We ran HISS on tetragonal Ba2CrNbS4O2 [I4/mmm, #139] (remark: not the ground state; doubtful: the cell and its end members may not have kept one structure) and found that its excess enthalpy over a mechanical mixture of Fm-3m Ba2CrNbO6 and Fm-3m Ba2CrNbS6 is 45.81 meV per atom.